Simulation summary

With LDA (VWN), we obtain for HfZrPt12Ag2 (I4/mmm) (remark: doubtful: it includes the strain energy of another functional's geometry) an energy of mixing ΔE_mix (reference states: HfPt₆Ag and ZrPt₆Ag, both in space group Cmmm) of 0.066 meV/atom.